1. NaLiSnF6 (No. 149), at the lattice parameters of NaLiTiF6: QSGW theoretical direct gap Eg,dir 11.93 eV
2. Zr4B2TeSe (P-6m2): r2SCAN meta-GGA theoretical density 6.659 g/cc, nearest-neighbor distance averaged over all atoms 2.554 Å, lattice parameter a 3.617 Å, lattice constant c 13.05 Å, B-site bond length averaged over the 6 nearest neighbours 2.442 Å
3. LaSc2Al3N6 (P3m1): TASK N(E) within ~0.4 eV of EF 0.111 states/eV per atom
4. Sc2AlF9 (No. 164): HSE06 hybrid DFT (remark: doubtful: it includes the strain energy of another functional's geometry) enthalpy of mixing ΔH_mix from the Pm-3m end members AlF3 and ScF3 -0.538 meV atom⁻¹
5. TaCr2S6 (No. 12): r2SCAN meta-GGA (remark: doubtful: it includes the strain energy of another functional's geometry) enthalpy of formation -0.97 eV per atom
6. Sc3GaN4 (C2/m): HSE06 hybrid DFT theoretical direct gap Eg,dir 2.385 eV
7. Ca3Bi2 (No. 164): HSE06 hybrid DFT (remark: doubtful: it relaxed to a cell whose proportions differ from the given one's by over 8%) volume per atom 35.8 Å3/atom
8. BiTlF6 (No. 148), -1.2% equibiaxial strain in (10-10): PET-OMat-S (machine-learned potential) volume per atom 19.6 Å3/atom
9. Al2S2Se (No. 71): r2SCAN meta-GGA enthalpy of formation -1.04 eV per atom
10. Cs2OsO2F4 (No. 12): HSE06 hybrid DFT enthalpy of formation -2.09 eV per atom
11. ordered LaCo2As0.5P1.5 (No. 38): BLYP magnetization M 0.25 μ_B/atom
12. PbZn3TeSSe2 (No. 8): PET-OMat-S (machine-learned potential) incompressibility 38 GPa
13. Cs2KCo3Se6 (No. 12): r2SCAN meta-GGA volume per atom 23.0 Å3/atom
14. AuBO2 (C2/c): DFT-LDA (remark: doubtful: it relaxed to a cell whose proportions differ from the given one's by over 8%) average electron effective mass 0.85 m_0
15. Zr2AuZn (Cmmm): PET-OMat-S (machine-learned potential) enthalpy of formation -0.39 eV per atom
16. Al4NAs2Sb (No. 82), at the lattice parameters of Ga4NAs2Sb: M05-2X theoretical electronic band gap 2.80 eV